Calculated properties

* interstitial H at the Σ5 (210)[001] symmetric tilt grain boundary in rock-salt TiN, one solute atom per 0.80 nm²: GGA-PBEsol (remark: not checked against measurements) Rice-Wang ΔW_sep per solute, most favorable free-surface site on either side of the fracture (< 0 embrittling) -0.37 eV
* Ru at the Ir/TaN coincidence phase boundary, (111) plane of Ir against the Ta-terminated (0001) plane of WC-type TaN, solute coverage 1 atom per 1.02 nm², 16:13 coincidence cell, 13.9° rotation, TaN strained 2.7% and 2.7%: RPBE (remark: the same calculation in r2SCAN missed its lab check; an idealized interface, with no sites tried inside the TaN; the conductor would break within itself first) Rice-Wang change in work of separation per solute atom, solute on the TaN fracture surface (negative if embrittling) -0.51 eV
* W in place of an interfacial Al atom in the Al3Sc(111)/Ru(0001) coincidence cell, solute coverage 1 atom per 0.87 nm², 3:13 coincidence cell, 16.1° rotation, Ru strained 2.7% and 2.7%: GGA-PBEsol (remark: the same calculation in r2SCAN missed its lab check; an idealized interface, with no sites tried inside the Ru; the conductor would break within itself first) Rice-Wang change in work of separation per solute atom, solute on the Al3Sc fracture surface (negative if embrittling) 0.28 eV
* Σ3 (111)[1-10] symmetric tilt CSL boundary in CsCl-type RuAl with Ru substituted by Ge, one segregated atom for every 0.62 nm² of boundary: GGA-PBEsol (remark: not checked against measurements; may depend strongly on the coverage; the fracture surfaces are metastable) Rice-Wang ΔW_sep per solute, most favorable free-surface site on either side of the fracture (< 0 embrittling) -2.73 eV
* Ni at the coincidence interface of Mo(110) with Ti(0001), one solute atom per 1.05 nm², matched at 15:14 surface cells, rotated by 0.4°, Ti strained by 1.4% and -0.6%: GGA-PBEsol (remark: the same calculation in r2SCAN missed its lab check; an idealized interface, with no sites tried inside the Ti; the partner has distorted; may depend strongly on the coverage) Rice-Wang change in work of separation per solute atom, solute on the Mo fracture surface (negative if embrittling) 1.33 eV
* Au impurity at the Sigma 3 (111) symmetric tilt boundary about [1-10] in bcc Mo, one segregated atom for every 0.69 nm² of boundary: r²SCAN (remark: only its sign was checked against measurements) Rice-Wang ΔW_sep per solute, most favorable free-surface site on either side of the fracture (< 0 embrittling) -0.60 eV, solute-induced change in work of separation, with the solute at its most stable site on either fracture surface -0.14 J/m2
* palladium at the Σ7 (111) twist boundary in face-centered cubic copper, one segregated atom for every 1.16 nm² of boundary: r²SCAN (remark: only its sign was checked against measurements) Rice-Wang ΔW_sep per solute, most favorable free-surface site on either side of the fracture (< 0 embrittling) -0.18 eV, solute-induced change in work of separation, with the solute at its most stable site on either fracture surface -0.02 J/m2
* Al at the coincidence interface of Ir(111) with TiN(001), one solute atom per 1.02 nm², matched at 16:11 surface cells, rotated by 4.3°, TiN strained by 3.6% and 0.3%: GGA-PBEsol (remark: the same calculation in r2SCAN missed its lab check; an idealized interface, with no sites tried inside the TiN) Rice-Wang change in work of separation per solute atom, solute on the Ir fracture surface (negative if embrittling) -0.33 eV
* substitutional Cu on Si sites at the (103)[010] symmetric tilt grain boundary of C11b-MoSi2, one segregated atom for every 0.99 nm² of boundary: RPBE (remark: not checked against measurements) Rice-Wang ΔW_sep per solute, most favorable free-surface site on either side of the fracture (< 0 embrittling) 0.76 eV
* Rh(111)/Si-terminated 3C-SiC(111) coincidence interface containing Mg, solute coverage 1 atom per 0.75 nm², 4:3 coincidence cell, 30° rotation, SiC strained 0.7% and 0.7%: GGA-PBEsol (remark: the same calculation in r2SCAN missed its lab check; an idealized interface, with no sites tried inside the SiC; the conductor would break within itself first; includes a transfer of charge that parted faces wouldn't have) Rice-Wang change in work of separation per solute atom, solute on the SiC fracture surface (negative if embrittling) -0.46 eV
* substitutional Co on W sites at the (114)[1-10] symmetric tilt grain boundary of C11b-WSi2, one segregated atom for every 0.82 nm² of boundary: GGA-PBEsol (remark: not checked against measurements) Rice-Wang ΔW_sep per solute, most favorable free-surface site on either side of the fracture (< 0 embrittling) -0.40 eV
* Cr at the Ru(0001)/TiN(111) coincidence interface with N-terminated TiN, solute coverage 1 atom per 1.01 nm², 16:13 coincidence cell, 13.9° rotation, TiN strained 0.3% and 0.3%: GGA-PBEsol (remark: the same calculation in r2SCAN missed its lab check; an idealized interface, with no sites tried inside the TiN) Rice-Wang change in work of separation per solute atom, solute on the TiN fracture surface (negative if embrittling) -0.55 eV
* Cu occupying Ni sites at the coincidence-lattice interface of NiAl(110) against Ta-terminated TaN(0001) (WC structure), solute coverage 1 atom per 1.51 nm², 13:20 coincidence cell, 16.1° rotation, TaN strained 1.5% and -0.6%: RPBE (remark: the same calculation in r2SCAN missed its lab check; an idealized interface, with no sites tried inside the TaN; the conductor would break within itself first) Rice-Wang change in work of separation per solute atom, solute on the TaN fracture surface (negative if embrittling) 0.18 eV
* Sn segregated to the coincidence interface between Cu(111) and W(110), solute coverage 1 atom per 1.11 nm², 10:8 coincidence cell, 5.3° rotation, W strained -0.3% and -2.3%: RPBE (remark: the same calculation in r2SCAN missed its lab check; an idealized interface, with no sites tried inside the W; the conductor would break within itself first) Rice-Wang change in work of separation per solute atom, solute on the W fracture surface (negative if embrittling) -1.21 eV
* substitutional Mg on Ru sites at the RuAl(110)/TiN(111) interface (Ti-terminated TiN), solute coverage 1 atom per 1.64 nm², 13:21 coincidence cell, 11.3° rotation, TiN strained 1.7% and -1.2%: GGA-PBEsol (remark: the same calculation in r2SCAN missed its lab check; an idealized interface, with no sites tried inside the TiN; the conductor would break within itself first) Rice-Wang change in work of separation per solute atom, solute on the RuAl fracture surface (negative if embrittling) -1.57 eV
* Bi at the coincidence interface of Cu(111) with Ti(0001), one solute atom per 0.66 nm², matched at 4:3 surface cells, rotated by 30°, Ti strained by -0.6% and -0.6%: GGA-PBEsol (remark: the same calculation in r2SCAN missed its lab check; an idealized interface, with no sites tried inside the Ti; the conductor would break within itself first) Rice-Wang change in work of separation per solute atom, solute on the Ti fracture surface (negative if embrittling) -2.70 eV
* Pd substituting for Cu at the (211) twin boundary in θ-CuAl2, one solute atom per 0.74 nm²: GGA-PBEsol (remark: not checked against measurements) Rice-Wang change in work of separation per solute atom, solute left in its as-cleaved position (negative if embrittling) 0.10 eV
* Sb at the coincidence interface of Mo(110) with β-Si3N4(0001), one solute atom per 1.05 nm², matched at 15:2 surface cells, rotated by 19.5°, Si3N4 strained by 3.6% and 1.5%: RPBE (remark: the same calculation in r2SCAN missed its lab check; an idealized interface, with no sites tried inside the Si3N4; the fracture surfaces are metastable) Rice-Wang change in work of separation per solute atom, solute on the Mo fracture surface (negative if embrittling) -1.28 eV
* Σ3 (111)[1-10] symmetric tilt CSL boundary in CsCl-type RhAl with Rh substituted by Ge, one segregated atom for every 0.61 nm² of boundary: r²SCAN (remark: not checked against measurements; the fracture surfaces are metastable) Rice-Wang ΔW_sep per solute, most favorable free-surface site on either side of the fracture (< 0 embrittling) -1.80 eV, solute-induced change in work of separation, with the solute at its most stable site on either fracture surface -0.47 J/m2, E_seg^FS (substitutional in bulk RhAl → lowest-energy site on either fracture surface, negative = bound) -3.80 eV
* C at the fcc Au Σ5 (210)[001] symmetric tilt GB, one segregated atom for every 0.76 nm² of boundary: r²SCAN (remark: only its sign was checked against measurements) Rice-Wang change in work of separation per solute atom, solute left in its as-cleaved position (negative if embrittling) -0.29 eV, ΔW_sep (solute at its as-cleaved surface site) -0.06 J/m2
* Sb at the Σ7 (21-30)[0001] symmetric tilt grain boundary in hcp Ru, one solute atom per 0.61 nm²: r²SCAN (remark: only its sign was checked against measurements; the host has moments that may be an artifact) Rice-Wang change in work of separation per solute atom, solute left in its as-cleaved position (negative if embrittling) -1.09 eV, ΔW_sep (solute at its as-cleaved surface site) -0.29 J/m2
* Al at the Ru(0001)/Si-terminated 3C-SiC(111) coincidence interface, solute coverage 1 atom per 0.76 nm², 4:3 coincidence cell, 30° rotation, SiC strained 1.4% and 1.4%: r²SCAN (remark: this method missed its lab check; an idealized interface, with no sites tried inside the SiC; a lower, rearranged form on a fracture surface isn't counted; includes a transfer of charge that parted faces wouldn't have) Rice-Wang change in work of separation per solute atom, solute on the SiC fracture surface (negative if embrittling) 0.03 eV, ΔW_sep (solute on the SiC fracture surface) 0.01 J/m2
* Ti replacing Al at the coincidence heterointerface of Al3Sc(111) and the N-terminated (111) face of TiN, solute coverage 1 atom per 0.87 nm², 1:4 coincidence cell, 0° rotation, TiN strained -3.4% and -3.4%: r²SCAN (remark: this method missed its lab check; an idealized interface, with no sites tried inside the TiN; the conductor would break within itself first) Rice-Wang change in work of separation per solute atom, solute on the Al3Sc fracture surface (negative if embrittling) 1.61 eV, ΔW_sep (solute on the Al3Sc fracture surface) 0.30 J/m2
* La segregated to the coincidence interface between Cu(111) and Ru(0001), solute coverage 1 atom per 0.72 nm², 13:12 coincidence cell, 16.1° rotation, Ru strained -2.7% and -2.7%: RPBE (remark: the same calculation in r2SCAN missed its lab check; an idealized interface, with no sites tried inside the Ru; the conductor would break within itself first) Rice-Wang change in work of separation per solute atom, solute on the Ru fracture surface (negative if embrittling) -2.39 eV